crystal  symmetry  theory  result
tetragonal intermetallic WMo  No. 123  r²SCAN  calculated band gap 0.00 eV
tetragonal Pb2Cs2Cl3Br3  No. 99  PET-MAD-S 1.6 (machine-learned potential)  energy of formation -1.69 eV/atom